DFT (r2SCAN) predicts that CaAl12O19 (P63mc) has a powder SHG coefficient of 0.09 pm/V, a max. d_SHG (all polarizations parallel) of 0.10 pm/V and a Miller's ratio of 0.010 pm/V.
DFT (r2SCAN) gives cristobalite-type BPO4 a powder SHG coefficient of 0.73 pm/V, a max. d_SHG (all polarizations parallel) of 1.00 pm/V and a Miller's ratio of 0.205 pm/V.